First-principles data

crystal  symmetry  method  remark  result
In5Al3Pd2Ce  Cm  PBEsol  doubtful  density of states within about 0.4 eV of the Fermi level 0.893 states/eV per atom
Au4Mo  C2/m  r2SCAN+SOC  -  density of states within about 0.4 eV of the Fermi level 0.559 states/eV per atom; largest spin moment on one atom 2.124 μB; largest orbital moment on one atom, in size 0.030 μB